Q: What does ωB97M-V//r2SCAN+rVV10 give for the reaction Hf-O-H* + TiCl4 → Hf-O-TiCl3* + HCl (next cycle's ligand exchange; following O-H* + HfCl4 → O-HfCl3* + HCl and then O-HfCl3* + H2O → O-HfCl2(OH)* + HCl and then O-HfCl2(OH)* + H2O → O-HfCl(OH)2* + HCl and then O-HfCl(OH)2* + H2O → O-Hf(OH)3* + HCl; the grafted Hf is bonded to one O and one OH of the surface) on alpha-cristobalite SiO2 (101) surface, single silanol coverage 4.9 /nm² (1.63 nm² cell) (remark: not checked against measurements; other bonds change too)?
A: The reaction energy (from the separated reactants to the separated products) is -0.35 eV, the reaction energy (from the separated reactants to the adsorbed products, before desorption) is -0.59 eV and the desorption energy of the gaseous product is 0.24 eV.

Q: What does HSE06-D3(BJ)//r2SCAN+rVV10 give for the reaction O-H* + O-SiH2Cl* → (O)2SiH2* + HCl (later ligand exchange; following O-H* + SiH2Cl2 → O-SiH2Cl* + HCl; the grafted Si is bonded to one O of the surface) on amorphous InGaZnO4 with 6.9 OH per nm² (1.16 nm² cell) (remark: not checked against measurements; may be largely strain; one patch of a glass that a learned potential made)?
A: The reaction energy (to the separated products) is 0.55 eV, the reaction energy (to the adsorbed products, before desorption) is 0.09 eV and the desorption energy of the gaseous product is 0.45 eV.

Task: estimate the optB88-vdW//rev-vdW-DF2 result for the elementary step Ta(NH)Cl3* → Ta(NH)Cl2* + Cl* on the N-terminated (10-11) surface of ε-phase TaN (remark: this method puts whole depositions too far uphill).
Answer: reaction energy (each species adsorbed separately) -0.97 eV

Q: What does rev-vdW-DF2//r2SCAN+rVV10 give for the reaction Ge2H5* → GeH* + GeH4(g) (elimination from an adsorbed fragment; the group's GeH3 leaves with one of its own H atoms) at the two atoms of one dimer (Ge-Ge2H5 and Ge-H) on 2×1-reconstructed Si(001), otherwise H-terminated (2.36 nm² cell) (remark: not checked against measurements)?
A: The reaction energy (to the separated products) is 1.38 eV, the reaction energy (to the adsorbed products, before desorption) is 1.17 eV and the desorption energy of the gaseous product is 0.21 eV.

Task: estimate the RPBE//r2SCAN+rVV10 result for the etch step *NbCl2 + *Cl → NbCl3(g) (the Nb is an adatom, and takes Cl from the terrace) on Nb(110) with 4.9×10¹⁴ cm⁻² Cl adsorbed on the terrace (1.23 nm² cell) (remark: not checked against measurements; the open-shell product is less sure).
Answer: reaction energy (to the separated products) 2.85 eV and desorption energy of the gaseous product 2.65 eV

Q: What does r2SCAN+rVV10 give for the reaction F* + aniline → NHPh* + HF on amorphous HfO2 bearing 6.7 fluorine atoms per square nanometer (1.19 nm² cell) (remark: not checked against measurements; one patch of a glass that a learned potential made; the slab has a lower form)?
A: The reaction energy (from the separated reactants to the adsorbed products) is -0.20 eV, the reaction energy (from the separated reactants to the separated products) is 0.96 eV and the desorption energy of the gaseous product is 1.17 eV.

Q: What does RPBE//rev-vdW-DF2 give for the reaction C2H5* → CH3CH* + H* on Si-terminated ZrSi2(021) (axes c < a < b) (remark: not checked against measurements)?
A: The reaction energy (each species adsorbed separately) is 0.43 eV.

Q: What does RPBE//rev-vdW-DF2 give for the reaction Al(CH3CH(CH2)CH3)2* + Ti(N(CH3)2)2Cl2* → Al(CH3CH(CH2)CH3)2Cl* + Ti(N(CH3)2)2Cl* on Al-terminated γ-TiAl(110) (remark: this method puts whole depositions too far uphill)?
A: The reaction energy (each species adsorbed separately) is -0.07 eV.